First-principles data

## zincblende Ga0.75Sc0.25N with 2.08% In cation substitution, stress-free, one quasi-random Ga35Sc12InN48 cell
HSE06 on r²SCAN+rVV10 geometries results
remark: not checked against measurements
ΔE vs. wurtzite (B4): 57.7 meV per formula unit

## rocksalt AlN co-doped with 8.33% Zn on the cation sublattice and 8.33% O on the anion sublattice, stress-free, one quasi-random Al44Zn4N44O4 cell
r²SCAN+rVV10 results
remark: this method missed its lab check
ΔE vs. wurtzite (B4): 326.0 meV per formula unit

## rock salt Al0.75Sc0.25N with Y on 12.5% of the cation sites, stress-free, one quasi-random Al30Sc12Y6N48 cell
DFT (PBEsol) results
remark: the same calculation in r2SCAN+rVV10 missed its lab check
ΔE vs. wurtzite (B4): 102.1 meV per formula unit

## zinc blende GaN with Zn on 25% of the cation sites and Ti on 25% of the cation sites, stress-free, one quasi-random Ga24Zn12Ti12N48 cell
r²SCAN+rVV10 results
remark: not checked against measurements
ΔE vs. wurtzite (B4): 22.7 meV per formula unit

## ZnO in the NaCl (B1) structure with 4.17% indium on the metal sites and compensating metal vacancies on 2.08% of them, stress-free, one quasi-random Zn45In2O48 cell
HSE06 on r²SCAN+rVV10 geometries results
remark: the same calculation in r2SCAN+rVV10 missed its lab check
ΔE vs. wurtzite (B4): 218.6 meV per formula unit

## rock salt ZnO with Mg on 75% of the cation sites, stress-free, one quasi-random Mg36Zn12O48 cell
r²SCAN+rVV10 results
remark: this method missed its lab check
ΔE vs. wurtzite (B4): -159.2 meV per formula unit

## zinc blende Al0.67Sc0.33N with Ga on 16.7% of the cation sites, stress-free, one quasi-random Al24Sc16Ga8N48 cell
DFT (r2SCAN) results
remark: not checked against measurements
ΔE vs. wurtzite (B4): 92.0 meV per formula unit

## beryllium-doped ZnO, hexagonal BN-like polymorph with planarity enforced, 4.17% cation-site doping, stress-free, one quasi-random Zn46Be2O48 cell
DFT-LDA results
remark: not checked against measurements
ΔE vs. wurtzite (B4): 143.8 meV per formula unit

## layered hexagonal (held flat) AlN with Sc on 16.7% of the cation sites, with the dopants filling whole columns along c, stress-free, Al40Sc8N48 cell
r²SCAN+rVV10 results
remark: not checked against measurements
ΔE vs. wurtzite (B4): 165.7 meV per formula unit

## neodymium-doped AlN, hexagonal BN-like polymorph with planarity enforced, 33.3% cation-site doping, stress-free, one quasi-random Al32Nd16N48 cell
DFT (r2SCAN) results
remark: not checked against measurements
ΔE vs. wurtzite (B4): 287.1 meV per formula unit

## rs-Al0.75Sc0.25N with 16.7 cation% Ga, stress-free, one quasi-random Al28Sc12Ga8N48 cell
HSE06 on r²SCAN+rVV10 geometries results
remark: the same calculation in r2SCAN+rVV10 missed its lab check
ΔE vs. wurtzite (B4): 256.3 meV per formula unit

## GaN, layered hexagonal, buckling suppressed by constraint, cation-site dopants Li (2.08%) and Zr (4.17%), stress-free, one quasi-random Ga45Zr2LiN48 cell
HSE06 on r²SCAN+rVV10 geometries results
remark: not checked against measurements
ΔE vs. wurtzite (B4): 411.4 meV per formula unit

## indium-doped Al0.83Sc0.17N, hexagonal BN-like polymorph with planarity enforced, 2.08% cation-site doping, stress-free, one quasi-random Al39Sc8InN48 cell
DFT (PBEsol) results
remark: not checked against measurements
ΔE vs. wurtzite (B4): 120.3 meV per formula unit

## rock salt AlN with Be on 4.17% of the cation sites and O on 4.17% of the anion sites, stress-free, one quasi-random Al46Be2N46O2 cell
HSE06 on r²SCAN+rVV10 geometries results
remark: the same calculation in r2SCAN+rVV10 missed its lab check
ΔE vs. wurtzite (B4): 300.7 meV per formula unit

## layered hexagonal (held flat) GaN with Ca on 16.7% of the cation sites and Si on 16.7% of the cation sites, stress-free, one quasi-random Ga32Ca8Si8N48 cell
DFT-LDA results
remark: not checked against measurements
ΔE vs. wurtzite (B4): 388.1 meV per formula unit

## cubic zinc-blende AlN with 4.17% of the cations substituted by Ca and 4.17% by Hf, stress-free, one quasi-random Al44Ca2Hf2N48 cell
DFT (PBEsol) results
remark: not checked against measurements
ΔE vs. wurtzite (B4): 67.2 meV per formula unit

## cubic zinc-blende Al0.67Sc0.33N with 4.17% of the cations substituted by Ca and 4.17% by Si, stress-free, one quasi-random Al28Sc16Si2Ca2N48 cell
DFT (r2SCAN) results
remark: not checked against measurements
ΔE vs. wurtzite (B4): 99.0 meV per formula unit

## Al0.75Sc0.25N in the NaCl (B1) structure with 12.5% hafnium on the metal sites and compensating metal vacancies on 4.17% of them, stress-free, one quasi-random Al28Sc12Hf6N48 cell
DFT (r2SCAN) results
remark: the same calculation in r2SCAN+rVV10 missed its lab check
ΔE vs. wurtzite (B4): 95.8 meV per formula unit

## Ca+Ge co-substituted rocksalt AlN (cation-site fractions: 12.5% Ca, 12.5% Ge), stress-free, one quasi-random Al36Ca6Ge6N48 cell
DFT (r2SCAN) results
remark: the same calculation in r2SCAN+rVV10 missed its lab check
ΔE vs. wurtzite (B4): 447.5 meV per formula unit

## strontium-doped ZnO, hexagonal BN-like polymorph with planarity enforced, 16.7% cation-site doping, stress-free, one quasi-random Zn40Sr8O48 cell
HSE06 on r²SCAN+rVV10 geometries results
remark: not checked against measurements
ΔE vs. wurtzite (B4): 148.1 meV per formula unit

## zinc blende AlN with Sc on 50% of the cation sites, stress-free, one quasi-random Al24Sc24N48 cell
HSE06 on r²SCAN+rVV10 geometries results
remark: not checked against measurements
ΔE vs. wurtzite (B4): 59.3 meV per formula unit

## rock salt Al0.75Sc0.25N with Gd on 8.33% of the cation sites, stress-free, one quasi-random Al32Sc12Gd4N48 cell
DFT (PBEsol) results
remark: the same calculation in r2SCAN+rVV10 missed its lab check
ΔE vs. wurtzite (B4): 136.2 meV per formula unit

## GaN, layered hexagonal, buckling suppressed by constraint, cation-site dopants Mg (4.17%) and Hf (4.17%), stress-free, one quasi-random Ga44Mg2Hf2N48 cell
r²SCAN+rVV10 results
remark: not checked against measurements
ΔE vs. wurtzite (B4): 416.8 meV per formula unit

## boron-doped Al0.67Sc0.33N, hexagonal BN-like polymorph with planarity enforced, 16.7% cation-site doping, stress-free, one quasi-random Al24Sc16B8N48 cell
DFT (PBEsol) results
remark: not checked against measurements
ΔE vs. wurtzite (B4): 165.3 meV per formula unit